trigonal In2GaAl3As6 (P3m1), neutral missing Al atom (site 1 of 3), relative to the pure elements, supercell of 36 atoms; PET-OMat-S+D3(BJ) (machine-learned potential); E_form: 2.50 eV
monoclinic Li3AlGa2O6 (C2/m), neutral antisite Ga on the Li sublattice (site 2 of 2), relative to the pure elements, supercell of 36 atoms; PET-OMat-S+D3(BJ) (machine-learned potential); E_form: 5.68 eV
rhombohedral La6UO12 (R-3), neutral missing La atom, relative to the pure elements, supercell of 38 atoms; MACE-MPA-0 (machine-learned potential); E_form: 12.02 eV
full-Heusler ScPd2Pb, neutral missing Sc atom, relative to the pure elements, supercell of 32 atoms; GGA-PBEsol; E_form: 2.89 eV
tetragonal USiS (P4/nmm), neutral missing S atom, relative to the pure elements, supercell of 24 atoms; GGA-PBEsol; E_form: 4.67 eV
cubic ScWF6 (Fm-3m), neutral Li in an interstitial position, relative to the pure elements, supercell of 32 atoms; PET-MAD-S 1.6 (machine-learned potential); E_form: 0.44 eV
tetragonal Y2MnPt3Si4 (P-4m2), neutral antisite Si on the Pt sublattice (4-fold site), relative to the pure elements, supercell of 30 atoms; GGA-PBEsol; E_form: 1.93 eV
Fe3Co5 (R-3m), neutral Co vacancy (next to 8 Co), 32-atom cell, Fe-rich; r²SCAN+rVV10; E_form: 1.62 eV
trigonal Mg3Cd3Se4Te2 (P3m1), neutral antisite Mg on the Se sublattice (site 2 of 4), relative to the pure elements, supercell of 48 atoms; HSE (remark: doubtful: it includes the strain energy of another functional's geometry); E_form: 5.66 eV
trigonal YSc3C2S2 (P3m1), neutral missing S atom (next to 6 Sc), relative to the pure elements, supercell of 32 atoms; r²SCAN; E_form: 4.65 eV
trigonal TiSn3NbS10 (P3m1), neutral antisite Ti on the Sn sublattice (site 2 of 3), relative to the pure elements, supercell of 45 atoms; SOGGA (remark: doubtful: it includes the strain energy of another functional's geometry); E_form: -1.95 eV
Ca2Rh3P (R-3m), neutral Ca vacancy, 24-atom cell, from the pure elements; OFR2; E_form: 2.00 eV